Simulation summary

gaseous As(NMe2)3, name: tris(dimethylamino)arsine / G0W0@ωB97X-D3(BJ)//ωB97X-D3(BJ) (remark: not checked against measurements) / EB of occupied level 20 (numbered from the HOMO, degenerate levels grouped) 21.5 eV / EB of occupied level 21 (numbered from the HOMO, degenerate levels grouped) 22.7 eV / EB of occupied level 22 (numbered from the HOMO, degenerate levels grouped) 27.2 eV / EB of occupied level 23 (numbered from the HOMO, degenerate levels grouped) 28.0 eV
gaseous SbCl3(py), name: trichloro(pyridine)antimony / G0W0@ωB97X-D3(BJ)//ωB97X-D3(BJ) (remark: not checked against measurements) / EB of occupied level 20 (numbered from the HOMO, degenerate levels grouped) 23.8 eV / EB of occupied level 21 (numbered from the HOMO, degenerate levels grouped) 24.4 eV / EB of occupied level 22 (numbered from the HOMO, degenerate levels grouped) 25.0 eV / EB of occupied level 23 (numbered from the HOMO, degenerate levels grouped) 25.3 eV / EB of occupied level 24 (numbered from the HOMO, degenerate levels grouped) 25.9 eV / EB of occupied level 25 (numbered from the HOMO, degenerate levels grouped) 29.9 eV
gaseous [Al(NMe2)3]2, name: tris(dimethylamido)aluminium dimer / G0W0@ωB97X-D3(BJ)//ωB97X-D3(BJ) (remark: not checked against measurements) / EB of occupied level 20 (numbered from the HOMO, degenerate levels grouped) 15.8 eV / EB of occupied level 21 (numbered from the HOMO, degenerate levels grouped) 16.2 eV / EB of occupied level 22 (numbered from the HOMO, degenerate levels grouped) 16.7 eV / EB of occupied level 23 (numbered from the HOMO, degenerate levels grouped) 17.0 eV / EB of occupied level 24 (numbered from the HOMO, degenerate levels grouped) 19.6 eV / EB of occupied level 25 (numbered from the HOMO, degenerate levels grouped) 20.3 eV
gaseous AlCl2(OPh), name: dichloro(phenoxo)aluminium / G0W0@ωB97X-D3(BJ)//ωB97X-D3(BJ) (remark: not checked against measurements) / EB of occupied level 20 (numbered from the HOMO, degenerate levels grouped) 26.4 eV / EB of occupied level 21 (numbered from the HOMO, degenerate levels grouped) 31.6 eV